DFT results

Compound, Space group, Functional, Theoretical excess of the least direct gap over the band gap by DD-RSH-CAM [eV]
tetragonal Zn2SnSe4, I-4, DD-RSH-CAM with spin-orbit coupling, 0.00
Ba3Hf2O7, I4/mmm, DD-RSH-CAM with spin-orbit coupling, 0.11
tetragonal Al2SiTe, I-42d, DD-RSH-CAM with spin-orbit coupling, 0.00
double perovskite NaLa2TaO6, -, DD-RSH-CAM with spin-orbit coupling, 0.16
cubic In3GaO6, Ia-3, DD-RSH-CAM with spin-orbit coupling, 0.08
MgPtF6, R-3, DD-RSH-CAM with spin-orbit coupling, 0.02
tetragonal Cu2GaAlSe4, I-4, DD-RSH-CAM with spin-orbit coupling, 0.00
scheelite strontium tungstate, -, DD-RSH-CAM with spin-orbit coupling, 0.00